Calculated properties

According to rev-vdW-DF2, Sn₂Mo₂SSe₇ (P3m1, trigonal) (+1.6% (112̄0) biaxial strain, out-of-plane dimension fixed) has a mean distance to the nearest neighbour of 2.644 Å, a shortest distance from Mo to its first shell of neighbours of 2.484 Å and a longest distance from Mo to its first shell of neighbours of 2.609 Å. At the DFT (PBEsol) level, MgCd₂Te₃ (P3m1, trigonal) (+2% (0001) biaxial strain, out-of-plane dimension fixed) shows a mean distance to the nearest neighbour of 2.830 Å, a shortest distance from Te to its first shell of neighbours of 2.817 Å and a longest distance from Te to its first shell of neighbours of 2.852 Å. According to PBE+D3(BJ), BaO (P4/nmm) (remark: doubtful) has a mean distance to the nearest neighbour of 2.574 Å, a lattice constant a of 4.656 Å, a lattice constant c of 3.751 Å and a mean distance from the Ba site to its 4 nearest neighbours of 2.574 Å. According to DFT (PBEsol), a 2D sheet of ZrSnSe₄ (cell parameters taken from TiSnSe₄) has a mean distance to the nearest neighbour of 2.663 Å, a height between the outermost atoms of 3.297 Å and a mean distance from the Zr site to its 6 nearest neighbours of 2.663 Å. According to DFT (PBE), CuAu-ordered Ga2AsP (P-4m2) (+3% biaxial strain in the (001) plane, other dimensions held) has a mean distance to the nearest neighbour of 2.470 Å, a shortest distance from As to its first shell of neighbours of 2.513 Å and a longest distance from As to its first shell of neighbours of 2.513 Å. According to DFT (PBE), FeCo3B4 (Pm) (+1.5% uniaxial strain along [001], other dimensions held) has a mean distance to the nearest neighbour of 1.964 Å, a shortest distance from B to its first shell of neighbours of 1.826 Å and a longest distance from B to its first shell of neighbours of 1.832 Å. At the DFT (PBE) level, ScTiTaO₆ (P4₂nm, tetragonal) (cell parameters taken from AlTiTaO₆) shows a mean distance to the nearest neighbour of 1.938 Å and a mean distance from the Sc site to its 6 nearest neighbours of 2.039 Å. At the DFT (PBEsol) level, a 2D sheet of NbOS (biaxially strained in plane by +2.4%) shows a mean distance to the nearest neighbour of 2.227 Å, a height between the outermost atoms of 2.660 Å, a shortest distance from Nb to its first shell of neighbours of 2.104 Å and a longest distance from Nb to its first shell of neighbours of 2.104 Å. According to DFT-LDA, Ba₂PCl (R3̄m, rhombohedral) (+4.5% axial strain along [11̄00] at fixed cross-section) has a mean distance to the nearest neighbour of 3.181 Å, a shortest distance from P to its first shell of neighbours of 3.140 Å and a longest distance from P to its first shell of neighbours of 3.187 Å. According to DFT (r2SCAN), TaOTe (Cmmm, orthorhombic) (cell parameters taken from TaOSe) has a mean distance to the nearest neighbour of 2.224 Å and a mean distance from the Te site to its 3 nearest neighbours of 2.563 Å. At the DFT (PBEsol) level, Ta₂NbRu₃ (P4/mmm, tetragonal) (strained +1.5% in shear between [100] and [001]) shows a mean distance to the nearest neighbour of 2.673 Å, a shortest distance from Ru to its first shell of neighbours of 2.627 Å and a longest distance from Ru to its first shell of neighbours of 3.207 Å. At the PBE+D3(BJ) level, ZrSeTe (P-6m2) (on the lattice of MoSeTe) shows a mean distance to the nearest neighbour of 2.749 Å and a mean distance from the Zr site to its 6 nearest neighbours of 2.749 Å.